Calculated properties

| crystal | symmetry | theory | spectral extent of optical hyperbolicity [eV] | average imaginary part of the interband relative permittivity (800–2500 nm) |
|---|---|---|---|---|
| NaAu2Ga4 | Pnma | r²SCAN | 0.00 | 60 |
| Sr6IrPd | C2/m | r²SCAN+rVV10 | 0.00 | 27 |
| Ta3NbGe2C2 | P3m1 | r²SCAN | 0.00 | 34 |
| BaMg2Au | Cmcm | r²SCAN | 0.00 | 33 |